Calculated properties

BaLa in P-6m2
functional: PBEsol
crystallographic density Dx: 5.429 g/cm³
mean NN distance: 3.885 Å
a-axis length: 3.885 Å
c: 6.465 Å
mean bond length between the La site and its 12 nearest neighbours: 3.910 Å

MgZn2Te3 in Pmn21
functional: r2SCAN
crystallographic density Dx: 4.923 g/cm³
mean NN distance: 2.670 Å
a-axis length: 4.397 Å
b lattice parameter: 13.29 Å
c: 6.208 Å
mean bond length between the Te site and its 4 nearest neighbours: 2.700 Å